[AM05] SrLaTi2O6 (I-42m), neutral La antisite on the Sr site, relative to the pure elements, supercell of 40 atoms (remark: doubtful: it includes the strain energy of another functional's geometry): formation energy = -0.06 eV
[r2SCAN+SOC] LaRuIn5 (P4/mmm), neutral Ru vacancy, relative to the pure elements, supercell of 28 atoms: formation energy = 0.81 eV
[r2SCAN meta-GGA] As2Se3 (C2/m), neutral Se vacancy (site 2 of 3), 30-atom cell, As-rich (remark: doubtful: it includes the strain energy of another functional's geometry): formation energy = 0.80 eV
[PET-OMAD-S (machine-learned potential)] PdAg (P-6m2), neutral N interstitial, 36-atom cell, Pd-rich: formation energy = 1.78 eV